Calculated properties

With the study of a defect in HSE06 (with r2SCAN's lattice and size correction), we obtain for a fluorine atom occupying an oxygen lattice site in Bi2Si2O7 (Aea2) a HSE06 dopant donor ionization energy EC − ED of 0.96 eV, a HSE06 defect acceptor level above the VBM of 3.55 eV and a HSE06 energy separation between the deepest defect level and the nearest band edge of 0.96 eV.
Calculations on a fluorine atom occupying an oxygen lattice site in NaScSiO4 (Pnma) with the study of a defect in HSE06 (on r2SCAN's structures) yield a HSE06 dopant donor ionization energy EC − ED of 1.38 eV, a HSE06 defect acceptor level above the VBM of 4.99 eV and a HSE06 energy separation between the deepest defect level and the nearest band edge of 1.38 eV.
With the study of a defect in HSE06 (with r2SCAN's lattice and size correction), we obtain for a fluorine atom occupying an oxygen lattice site in akimotoite (MgSiO3) (R-3) a HSE06 dopant donor ionization energy EC − ED of 1.26 eV, a HSE06 defect acceptor level above the VBM of 6.88 eV and a HSE06 energy separation between the deepest defect level and the nearest band edge of 1.26 eV.
Calculations on a niobium atom occupying a hafnium lattice site in Hf3SiO8 (I-42m) with the study of a defect in HSE06 (on r2SCAN's structures) yield a HSE06 dopant donor ionization energy EC − ED of 2.64 eV, a HSE06 defect acceptor level above the VBM of 4.41 eV and a HSE06 energy separation between the deepest defect level and the nearest band edge of 2.64 eV.